Relaxed structures from a DFT study of In on Ga's site at the P core of the Lomer edge dislocation in GaP (F-43m)

They can include metastable forms and reference structures, such as a clean host or a free molecule. Learned potentials proposed many of the starting structures, and made any amorphous part.

The defect in the dipole's cell (Ga279InP280), relaxed in r2SCAN:
560
Lattice="19.1433 -19.3605 -1.9294 19.1434 19.3605 1.9258 0 0 15.4207" pbc="T T T"
Ga 19.169 -17.311 -0.005
P 17.35 -15.894 -0.018
P 21.196 -15.947 -0.018
Ga 19.652 -11.775 -0.035
Ga 23.492 -11.806 -0.003
Ga 15.907 -11.671 0
Ga 12.146 -11.506 -0.001
P 25.493 -10.457 -0.003
P 21.592 -10.388 -0.002
P 10.207 -10.254 -0.001
P 14.077 -10.26 -0.001
P 17.818 -10.335 -0.001
Ga 8.296 -6.415 -0.001
Ga 12.117 -6.41 -0.003
Ga 15.861 -6.293 -0.011
Ga 19.592 -6.216 -0.004
Ga 23.459 -6.193 -0.011
Ga 27.382 -6.125 -0.004
Ga 31.325 -6.128 -0.003
P 10.205 -5.157 -0.002
P 6.46 -5.027 0
P 13.946 -5.012 -0.006
P 17.656 -4.835 -0.004
P 21.47 -4.823 -0.004
P 25.363 -4.761 -0.007
P 33.348 -4.774 -0.003
P 29.354 -4.657 -0.003
Ga 8.995 -1.19 -0.002
Ga 11.416 -1.186 -0.001
Ga 5.329 -0.802 -0.004
Ga 15.089 -0.788 -0.002
Ga 1.47 -0.723 -0.002
Ga 18.945 -0.712 -0.002
Ga 22.831 -0.668 -0.003
Ga 35.87 -0.676 -0.005
Ga 26.784 -0.574 -0.003
Ga 31.915 -0.581 -0.005
P 19.529 -13.226 1.812
P 18.787 -18.652 1.925
Ga 21.409 -14.583 1.903
Ga 17.558 -14.541 1.904
P 23.405 -13.202 1.925
P 15.835 -12.997 1.927
Ga 10.205 -8.962 1.926
Ga 14.064 -8.963 1.925
Ga 17.804 -8.967 1.909
Ga 21.621 -8.966 1.906
Ga 25.493 -9.022 1.922
P 8.271 -7.704 1.927
P 12.137 -7.7 1.925
P 15.93 -7.602 1.914
P 19.691 -7.585 1.924
P 23.55 -7.59 1.913
P 27.424 -7.561 1.924
Ga 10.206 -3.878 1.927
Ga 6.578 -3.718 1.927
Ga 13.834 -3.709 1.926
Ga 17.464 -3.48 1.925
Ga 21.286 -3.449 1.925
Ga 25.227 -3.368 1.924
Ga 33.48 -3.375 1.925
Ga 29.354 -3.225 1.925
P 8.449 -2.427 1.926
P 11.96 -2.423 1.927
P 4.918 -2.132 1.928
P 15.495 -2.125 1.926
P 19.285 -2.063 1.925
P 23.146 -2.031 1.925
P 35.558 -2.036 1.924
P 27.156 -1.925 1.925
P 31.55 -1.931 1.925
Ga 7.859 1.829 1.927
Ga 12.556 1.833 1.926
Ga 3.895 1.993 1.918
Ga 16.53 2.013 1.926
Ga 20.389 2.059 1.925
Ga 24.175 2.119 1.925
Ga 34.515 2.103 1.916
Ga 27.699 2.577 1.924
Ga 30.998 2.572 1.925
P 10.21 2.984 1.926
P 5.99 3.327 1.926
P 14.426 3.33 1.926
P 18.375 3.44 1.926
P 22.193 3.492 1.926
P 25.756 3.773 1.925
P 32.942 3.767 1.925
P 29.35 4.121 1.924
Ga 8.269 7.414 1.927
Ga 12.148 7.414 1.927
Ga 16.066 7.554 1.926
Ga 19.903 7.587 1.926
Ga 23.65 7.691 1.925
Ga 27.412 7.855 1.925
P 10.209 8.881 1.927
P 14.067 8.902 1.926
P 17.966 8.97 1.926
P 21.738 9.023 1.926
P 25.481 9.1 1.925
Ga 23.687 13.048 1.925
Ga 16.11 13.149 1.926
Ga 19.966 13.136 1.926
P 18.09 14.53 1.926
P 21.901 14.516 1.926
Ga 19.168 -17.306 3.853
P 17.36 -15.878 3.853
P 21.182 -15.922 3.853
In 19.679 -11.78 3.856
Ga 23.535 -11.801 3.852
Ga 15.876 -11.666 3.854
Ga 12.128 -11.506 3.854
P 25.525 -10.453 3.853
P 10.196 -10.251 3.854
P 14.051 -10.256 3.854
P 17.719 -10.255 3.853
P 21.716 -10.299 3.852
Ga 8.295 -6.414 3.855
Ga 12.118 -6.41 3.854
Ga 15.867 -6.301 3.854
Ga 19.593 -6.217 3.853
Ga 23.455 -6.2 3.853
Ga 27.383 -6.125 3.852
Ga 31.326 -6.128 3.852
P 10.205 -5.157 3.854
P 6.459 -5.025 3.855
P 13.95 -5.016 3.854
P 17.657 -4.837 3.853
P 21.47 -4.824 3.853
P 25.361 -4.765 3.853
P 33.348 -4.773 3.852
P 29.354 -4.656 3.852
Ga 8.995 -1.188 3.854
Ga 11.415 -1.185 3.854
Ga 5.324 -0.795 3.856
Ga 15.088 -0.788 3.854
Ga 1.47 -0.718 3.855
Ga 18.945 -0.713 3.853
Ga 22.831 -0.668 3.853
Ga 35.87 -0.673 3.852
Ga 26.784 -0.574 3.853
Ga 31.919 -0.578 3.852
P 7.423 0.514 3.854
P 12.988 0.518 3.854
P 3.52 0.661 3.854
P 16.895 0.667 3.853
P 20.771 0.714 3.853
P 24.658 0.786 3.853
P 34.041 0.779 3.851
P 28.228 1.298 3.852
P 30.468 1.291 3.852
Ga 10.209 4.45 3.854
Ga 6.151 4.713 3.854
Ga 14.265 4.713 3.854
Ga 18.163 4.807 3.853
Ga 21.975 4.852 3.853
Ga 25.658 5.094 3.852
Ga 33.04 5.091 3.852
Ga 29.349 5.367 3.852
P 8.25 5.968 3.854
P 12.17 5.969 3.854
P 16.153 6.158 3.854
P 20.016 6.22 3.853
P 23.721 6.366 3.853
P 27.417 6.572 3.853
P 31.281 6.571 3.852
Ga 10.213 10.326 3.854
Ga 14.077 10.333 3.854
Ga 17.961 10.36 3.854
Ga 21.735 10.363 3.853
Ga 25.489 10.393 3.853
P 16.03 11.745 3.854
P 23.61 11.734 3.853
P 12.145 11.796 3.854
P 19.868 11.768 3.854
Ga 18.274 15.905 3.854
Ga 22.094 15.874 3.853
P 20.274 17.291 3.853
P 18.787 -18.652 5.781
Ga 21.41 -14.585 5.802
Ga 17.556 -14.542 5.802
P 23.405 -13.202 5.78
P 15.835 -12.997 5.781
Ga 10.205 -8.962 5.783
Ga 14.063 -8.963 5.783
Ga 17.804 -8.967 5.798
Ga 21.622 -8.966 5.799
Ga 25.493 -9.022 5.783
P 8.271 -7.703 5.783
P 12.137 -7.7 5.783
P 15.93 -7.602 5.793
P 19.691 -7.586 5.782
P 23.55 -7.589 5.792
P 27.425 -7.561 5.781
Ga 10.206 -3.878 5.782
Ga 6.577 -3.718 5.782
Ga 13.834 -3.709 5.782
Ga 17.464 -3.48 5.781
Ga 21.286 -3.449 5.781
Ga 25.227 -3.368 5.781
Ga 33.48 -3.375 5.78
Ga 29.354 -3.224 5.78
P 8.449 -2.427 5.782
P 11.96 -2.423 5.782
P 4.918 -2.132 5.783
P 15.495 -2.125 5.781
P 19.285 -2.063 5.781
P 23.146 -2.03 5.781
P 35.558 -2.036 5.779
P 27.156 -1.925 5.781
P 31.55 -1.93 5.78
Ga 7.856 1.83 5.782
Ga 12.555 1.834 5.782
Ga 3.884 2.009 5.782
Ga 16.53 2.013 5.781
Ga 20.389 2.059 5.781
Ga 24.175 2.119 5.781
Ga 34.522 2.112 5.779
Ga 27.699 2.578 5.78
Ga 30.998 2.572 5.78
P 10.21 2.984 5.782
P 5.988 3.329 5.782
P 14.426 3.33 5.782
P 18.375 3.44 5.781
P 22.193 3.492 5.781
P 25.756 3.773 5.78
P 32.942 3.768 5.78
P 29.35 4.121 5.78
Ga 8.288 7.414 5.782
Ga 12.155 7.414 5.782
Ga 16.069 7.553 5.781
Ga 19.903 7.587 5.781
Ga 23.647 7.691 5.78
Ga 27.406 7.854 5.78
P 10.221 8.882 5.782
P 14.072 8.902 5.782
P 17.967 8.97 5.782
P 21.737 9.023 5.781
P 25.476 9.1 5.781
Ga 23.687 13.049 5.781
Ga 16.11 13.149 5.782
Ga 19.966 13.137 5.781
P 18.09 14.531 5.781
P 21.9 14.518 5.781
P 19.529 -13.228 5.896
Ga 19.169 -17.312 7.712
P 17.35 -15.894 7.725
P 21.195 -15.946 7.724
Ga 19.652 -11.775 7.742
Ga 23.493 -11.806 7.709
Ga 15.907 -11.671 7.709
Ga 12.146 -11.506 7.709
P 25.493 -10.457 7.708
P 21.592 -10.388 7.707
P 10.207 -10.254 7.709
P 14.077 -10.26 7.708
P 17.818 -10.335 7.709
Ga 8.295 -6.414 7.71
Ga 12.116 -6.409 7.711
Ga 15.861 -6.293 7.719
Ga 19.592 -6.216 7.71
Ga 23.46 -6.193 7.717
Ga 27.383 -6.124 7.709
Ga 31.325 -6.128 7.708
P 10.204 -5.156 7.71
P 6.459 -5.025 7.71
P 13.946 -5.011 7.714
P 17.656 -4.835 7.71
P 21.47 -4.823 7.71
P 25.364 -4.76 7.712
P 33.348 -4.773 7.708
P 29.354 -4.656 7.708
Ga 8.995 -1.189 7.709
Ga 11.415 -1.185 7.71
Ga 5.324 -0.795 7.71
Ga 15.088 -0.787 7.709
Ga 1.47 -0.718 7.711
Ga 18.945 -0.712 7.709
Ga 22.831 -0.668 7.709
Ga 35.87 -0.673 7.707
Ga 26.784 -0.573 7.708
Ga 31.919 -0.578 7.707
P 7.423 0.514 7.71
P 12.988 0.518 7.709
P 3.52 0.661 7.711
P 16.895 0.668 7.708
P 20.771 0.714 7.708
P 24.658 0.786 7.709
P 34.041 0.779 7.708
P 28.228 1.298 7.708
P 30.468 1.291 7.708
Ga 10.209 4.45 7.71
Ga 6.151 4.713 7.71
Ga 14.265 4.714 7.709
Ga 18.163 4.807 7.709
Ga 21.975 4.852 7.708
Ga 25.658 5.094 7.708
Ga 33.039 5.091 7.707
Ga 29.349 5.367 7.708
P 8.25 5.968 7.71
P 12.169 5.969 7.709
P 16.153 6.158 7.709
P 20.016 6.22 7.709
P 23.721 6.366 7.708
P 27.417 6.572 7.708
P 31.281 6.572 7.707
Ga 10.213 10.326 7.71
Ga 14.077 10.333 7.709
Ga 17.962 10.36 7.709
Ga 21.735 10.363 7.708
Ga 25.489 10.393 7.708
P 16.03 11.746 7.709
P 23.61 11.734 7.708
P 12.145 11.796 7.71
P 19.868 11.768 7.709
Ga 18.274 15.906 7.709
Ga 22.093 15.875 7.709
P 20.274 17.293 7.709
P 18.787 -18.657 9.639
Ga 21.397 -14.559 9.639
Ga 17.578 -14.514 9.64
P 23.405 -13.204 9.636
P 15.835 -12.997 9.637
Ga 10.208 -8.964 9.637
Ga 14.068 -8.966 9.636
Ga 17.821 -8.994 9.636
Ga 21.598 -8.997 9.636
Ga 25.484 -9.025 9.636
P 8.274 -7.705 9.637
P 12.141 -7.702 9.637
P 15.945 -7.621 9.637
P 19.689 -7.589 9.636
P 23.531 -7.61 9.636
P 27.418 -7.564 9.635
Ga 10.206 -3.877 9.638
Ga 6.577 -3.718 9.637
Ga 13.832 -3.706 9.641
Ga 17.464 -3.478 9.637
Ga 21.285 -3.448 9.637
Ga 25.228 -3.365 9.639
Ga 33.48 -3.376 9.635
Ga 29.354 -3.224 9.636
P 8.449 -2.426 9.637
P 11.959 -2.421 9.639
P 4.918 -2.132 9.638
P 15.495 -2.124 9.637
P 19.284 -2.061 9.637
P 23.145 -2.03 9.637
P 35.557 -2.037 9.635
P 27.157 -1.923 9.637
P 31.55 -1.931 9.635
Ga 7.859 1.83 9.637
Ga 12.555 1.834 9.637
Ga 3.895 1.994 9.647
Ga 16.53 2.014 9.636
Ga 20.389 2.06 9.636
Ga 24.175 2.12 9.636
Ga 34.515 2.103 9.642
Ga 27.699 2.578 9.635
Ga 30.998 2.573 9.635
P 10.21 2.984 9.637
P 5.99 3.327 9.638
P 14.426 3.331 9.637
P 18.375 3.441 9.636
P 22.193 3.493 9.636
P 25.756 3.773 9.636
P 32.942 3.767 9.635
P 29.35 4.121 9.636
Ga 8.269 7.414 9.637
Ga 12.148 7.414 9.637
Ga 16.066 7.554 9.637
Ga 19.903 7.587 9.636
Ga 23.65 7.691 9.636
Ga 27.412 7.854 9.635
P 10.209 8.881 9.637
P 14.067 8.902 9.637
P 17.966 8.97 9.636
P 21.738 9.023 9.636
P 25.481 9.099 9.635
Ga 23.686 13.049 9.636
Ga 16.11 13.149 9.637
Ga 19.966 13.137 9.636
P 18.09 14.531 9.636
P 21.9 14.518 9.636
P 19.541 -13.147 9.654
Ga 19.168 -17.308 11.564
P 17.362 -15.877 11.564
P 21.185 -15.929 11.564
Ga 19.656 -11.772 11.564
Ga 23.492 -11.806 11.563
Ga 15.908 -11.67 11.564
Ga 12.147 -11.507 11.564
P 25.491 -10.457 11.563
P 21.593 -10.387 11.563
P 10.209 -10.255 11.564
P 14.078 -10.26 11.564
P 17.82 -10.336 11.564
Ga 8.297 -6.416 11.564
Ga 12.119 -6.411 11.564
Ga 15.869 -6.306 11.564
Ga 19.591 -6.219 11.563
Ga 23.45 -6.206 11.563
Ga 27.379 -6.126 11.563
Ga 31.323 -6.129 11.562
P 10.207 -5.158 11.564
P 6.461 -5.028 11.563
P 13.953 -5.019 11.564
P 17.657 -4.837 11.564
P 21.469 -4.825 11.563
P 25.356 -4.768 11.563
P 33.347 -4.774 11.562
P 29.352 -4.658 11.562
Ga 8.994 -1.188 11.565
Ga 11.413 -1.181 11.565
Ga 5.328 -0.802 11.569
Ga 15.088 -0.786 11.564
Ga 1.47 -0.722 11.567
Ga 18.945 -0.711 11.564
Ga 22.831 -0.667 11.563
Ga 35.87 -0.676 11.564
Ga 26.785 -0.571 11.563
Ga 31.916 -0.58 11.564
P 7.422 0.514 11.565
P 12.988 0.519 11.564
P 3.523 0.651 11.572
P 16.895 0.669 11.564
P 20.771 0.715 11.564
P 24.658 0.787 11.564
P 34.038 0.774 11.567
P 28.228 1.3 11.563
P 30.468 1.291 11.563
Ga 10.208 4.45 11.565
Ga 6.151 4.712 11.565
Ga 14.264 4.714 11.564
Ga 18.162 4.807 11.564
Ga 21.976 4.853 11.564
Ga 25.659 5.095 11.563
Ga 33.041 5.09 11.562
Ga 29.352 5.368 11.563
P 8.247 5.968 11.565
P 12.168 5.969 11.565
P 16.153 6.158 11.564
P 20.016 6.22 11.564
P 23.721 6.367 11.563
P 27.418 6.572 11.563
P 31.285 6.572 11.562
Ga 10.208 10.325 11.565
Ga 14.075 10.333 11.564
Ga 17.961 10.359 11.564
Ga 21.735 10.362 11.563
Ga 25.491 10.392 11.563
P 16.028 11.745 11.564
P 23.611 11.733 11.563
P 12.142 11.795 11.564
P 19.868 11.767 11.563
Ga 18.274 15.905 11.564
Ga 22.094 15.874 11.564
P 20.274 17.291 11.564
P 18.787 -18.657 13.489
Ga 21.397 -14.559 13.489
Ga 17.578 -14.514 13.488
P 23.405 -13.204 13.491
P 19.541 -13.147 13.473
P 15.835 -12.996 13.492
Ga 10.208 -8.963 13.492
Ga 14.068 -8.966 13.492
Ga 17.821 -8.994 13.491
Ga 21.598 -8.997 13.491
Ga 25.484 -9.025 13.49
P 8.274 -7.705 13.492
P 12.141 -7.702 13.492
P 15.945 -7.621 13.491
P 19.689 -7.589 13.491
P 23.531 -7.61 13.49
P 27.418 -7.563 13.49
Ga 10.207 -3.878 13.491
Ga 6.58 -3.724 13.492
Ga 13.833 -3.707 13.488
Ga 17.464 -3.478 13.49
Ga 21.285 -3.449 13.49
Ga 25.227 -3.366 13.487
Ga 33.479 -3.377 13.49
Ga 29.353 -3.226 13.49
P 8.449 -2.428 13.491
P 11.959 -2.421 13.49
P 4.921 -2.14 13.493
P 15.495 -2.124 13.491
P 19.285 -2.061 13.49
P 23.145 -2.03 13.49
P 35.557 -2.039 13.49
P 27.156 -1.924 13.489
P 31.547 -1.933 13.49
Ga 7.857 1.829 13.493
Ga 12.555 1.835 13.492
Ga 3.887 2.005 13.493
Ga 16.53 2.014 13.492
Ga 20.389 2.06 13.491
Ga 24.175 2.12 13.491
Ga 34.522 2.112 13.49
Ga 27.7 2.579 13.491
Ga 30.999 2.572 13.49
P 10.209 2.984 13.492
P 5.988 3.328 13.493
P 14.426 3.331 13.492
P 18.375 3.441 13.492
P 22.194 3.493 13.492
P 25.757 3.774 13.491
P 32.942 3.768 13.49
P 29.352 4.122 13.491
Ga 8.268 7.414 13.492
Ga 12.147 7.414 13.492
Ga 16.066 7.554 13.492
Ga 19.903 7.588 13.491
Ga 23.65 7.691 13.491
Ga 27.413 7.855 13.491
P 10.207 8.881 13.492
P 14.067 8.902 13.492
P 17.966 8.97 13.492
P 21.738 9.023 13.491
P 25.481 9.099 13.491
Ga 23.687 13.048 13.49
Ga 16.109 13.148 13.492
Ga 19.966 13.135 13.491
P 18.09 14.529 13.491
P 21.901 14.516 13.491
P 7.424 0.513 15.42
P 12.988 0.517 15.419
P 3.524 0.65 15.414
P 16.895 0.668 15.419
P 20.771 0.714 15.419
P 24.658 0.786 15.418
P 34.037 0.774 15.412
P 28.228 1.298 15.417
P 30.468 1.291 15.418
Ga 10.208 4.45 15.42
Ga 6.151 4.712 15.42
Ga 14.264 4.714 15.42
Ga 18.163 4.807 15.419
Ga 21.976 4.853 15.419
Ga 25.659 5.095 15.418
Ga 33.041 5.09 15.419
Ga 29.352 5.368 15.418
P 8.247 5.968 15.42
P 12.168 5.969 15.42
P 16.153 6.158 15.419
P 20.016 6.22 15.419
P 23.721 6.367 15.418
P 27.418 6.572 15.418
P 31.285 6.572 15.418
Ga 10.208 10.325 15.42
Ga 14.075 10.333 15.419
Ga 17.961 10.36 15.419
Ga 21.735 10.363 15.419
Ga 25.491 10.393 15.418
P 16.028 11.745 15.42
P 23.611 11.734 15.418
P 12.141 11.795 15.42
P 19.868 11.768 15.419
Ga 18.273 15.903 15.419
Ga 22.094 15.87 15.419
P 20.274 17.287 15.419
